First-principles data

Crystal, System, Theory, Remark, "Core-level Mo 3d5/2 binding energy (from the Fermi level, calibrated to one measured line) [eV]", Core-level Mo 3d5/2 binding-energy shift (relative to the substrate's own line) [eV]
pristine molybdenum (110) substrate, "surface Mo atom (bonded to 10 Mo, and to C of the adsorbate; level with the adsorbate-free surface's top heavy atom) beside intact adsorbed Pt(MeCp)Me3, coverage 0.89 per nm²", RPBE ΔSCF on r2SCAN+rVV10 geometries, "its lab check passed, but had no case like this; partly dissociated, with a bond stretched by over 18%", 227.72, -0.18